Calculated properties

r2SCAN+rVV10 shifted to the HSE06 gap predicts that CsReH2Cl8 (space group P-1) has a refractive index at long wavelengths of 2.14, an electronic permittivity of 4.57, a refractive index at 589 nm of 1.98, a birefringence at long wavelengths of 0.574, a birefringence at 589 nm of 0.536 and an onset of direct absorption at 1 per μm of 1.28 eV. DFT-r2SCAN predicts that Sr2Ga3Al4Ge (space group No. 115) has an absorption of a small sphere in water (400 to 700 nm) of 10 μm²/μm³ and an absorption of a small sphere in water (700 to 1350 nm) of 4.8 μm²/μm³.